Calculated properties

| Formula | Symmetry | System | Method | Remark | Result |
|---|---|---|---|---|---|
| polar orthorhombic HfO2 | Pca2_1 | native O interstitial (O_i), net spin moment: 1 μB for charge +1, 0 μB for charge 0 | hybrid DFT (HSE06) | one charge is never the lowest (negative U); the carrier changes its orbital on the way; such barriers missed their lab check, and real ones can be far lower | Marcus barrier for valence-band hole capture by the 0 charge state 0.04 eV |
| (Sr, Hf)-codoped AlN in the rocksalt structure (12.5% and 12.5% of cation sites, respectively) | - | relaxed lattice parameters and positions (zero stress), one Al36Sr6Hf6N48 SQS, no configurational averaging | r²SCAN+rVV10 | - | V/N_cation 20.64 Å³ |
| amorphous gallium-zinc oxide (1:2 Ga:Zn) | - | O atom (bonded to 1 Ga and 2 Zn; to 1 Ga and 3 Zn without the defect; 3.66 Å from the defect) at interstitial H (charge -1; as H on metal; nearest metals Zn at 1.7 Å, Zn at 1.7 Å, Zn at 2.6 Å, Ga at 2.7 Å and Zn at 2.7 Å) | DFT (r2SCAN) | such values missed their lab check; a learned potential made the glass; usually not the lowest form at this charge | ¹⁷O NMR quadrupolar coupling parameter C_Q 2.82 MHz; ηQ 0.76 |
| atomic F adsorbed on Al-terminated γ-TiAl(110) precovered with 17.5 Al per nm² | - | 1.37 nm² cell | rev-vdW-DF2 | - | net QTAIM charge on the adsorbate -0.99 e; work function change upon adsorption, ΔΦ -0.04 eV; ω_max of the adsorbate (harmonic) 315 cm^-1 |
| amorphous multicomponent oxide with In, Ga and Zn cations in a mole ratio of 1:2:1 | - | O atom (bonded to 1 In, 1 Ga and 2 Zn; to 1 In, 1 Ga and 1 Zn without the defect; 3.97 Å from the defect) at interstitial H (charge -1; as H on metal; nearest metals Ga at 1.6 Å, Zn at 2.2 Å, Zn at 2.6 Å, Ga at 3.1 Å and Ga at 3.2 Å) | DFT (r2SCAN) | not checked against measurements; a learned potential made the glass; usually not the lowest form at this charge; includes a lasting rearrangement of the glass; without the cell's charged background, about 0.2 eV higher per unit of positive charge; with the core hole its sign may differ | initial-state contribution to the O 1s binding energy shift from the average over O atoms in the defect-free film -0.49 eV; change in the atom's initial-state O 1s binding energy on introducing the defect 0.13 eV |
| adsorbate-free cubic-phase TaN(100) with structural distortion | - | C atom (bonded to H and 3 F) of intact adsorbed CHF3, 0.65 nm⁻² coverage | RPBE ΔSCF on r²SCAN+rVV10 geometries | its lab check passed, but had no case like this; the thin slab distorts; the surface is metastable, as it has a lower form; the slab is probably too thin, so it may be 0.4 eV off | C 1s binding energy (referenced to the Fermi level, calibrated to one measured line) 292.64 eV |
| clean monoclinic ZrO2(-111) slab | - | O atom (bonded to O and 2 Zr of the surface) of adsorbed atomic O, 0.75 nm⁻² coverage | r²SCAN ΔSCF on r²SCAN+rVV10 geometries | not checked against measurements; less sure, as electrons probably drifted into a level that the hole pulls down | O 1s BE shift from O with 2 bonded H neighbors in H2O vapor -2.40 eV; screening contribution to the O 1s binding energy shift with respect to O bound to 2 H atoms in gaseous H2O -4.21 eV |
| c-BN | - | Mg-on-B substitution (MgB), charge +1, spin 1, about C3v symmetry, nucleus: B with 4 N at 1.55 to 1.57 Å, 2.76 Å from the atom with the most spin, mean of 6 alike | PBEsol on HSE06 geometries | probably depends on the cell's size | ¹¹B Fermi contact term A_iso -1.37 MHz; ¹¹B anisotropic hyperfine constant b (A∥ = a + 2b) 0.17 MHz; ¹¹B nuclear quadrupole coupling eQV_zz/h -0.07 MHz; spin-up minus spin-down electron count in the atom's Voronoi cell -0.001 electrons |
| YF3(010) with one added YF3 unit | - | reaction Y* + 3 F* + 3 Sn(acac)2(g) → Y(acac)3(g) + 3 SnF(acac)(g) at the added Y atom (originally bonded to 6 F), 1.66 nm² cell | r²SCAN+rVV10 | this method missed its lab check on which materials etch | overall reaction energy per removed atom 1.43 eV |
| reaction Si(OH)3(OSiF(OH)2) + HF = 2 SiF(OH)3 in aqueous medium | - | un-ionized molecules at 1 M in pure water, without explicit solvation | ωB97M-V/SMD//B3LYP-D4 | checked against only a few measurements; the continuum hydrates HF too weakly | G(products) − G(reactants) at 25 °C -32.3 kJ mol⁻¹; electronic reaction energy -20.5 kJ mol⁻¹ |
| reaction Ni(iPr-dad)2(g) + 9 HCHO(g) → Ni(s) + 7 CH3CCH(g) + 4 HCN(g) + 9 H2O(g) | - | iPr-dad: 1,4-diisopropyl-1,4-diazabutadiene | r²SCAN+rVV10//rev-vdW-DF2 | this method missed its lab check, putting depositions too far uphill | ΔEel for the reaction 10.13 eV; reaction free energy at 200 °C with each gas at 1 bar 1.41 eV; reaction free energy at 300 °C with each gas at 1 bar -0.28 eV; reaction free energy at 400 °C with each gas at 1 bar -1.97 eV |
| interstitial O near the a-HfO2/a-In2O3 interface | - | within amorphous In2O3, 6.9 Å off interface 1, attached to 2 O in charge state q = +2, to 4 In in charge state q = -2 | hybrid DFT (HSE06) | one site in one model; its depth differs with its charge | net spin moment, q = -1 1 μB; d_min of the O atom (bond to In, q = -1) 2.196 Å; Q(O) from IAO analysis, charge state -1 -0.56 e; Hirshfeld spin on the main spin-bearing atom, O, q = -1 0.66 μB |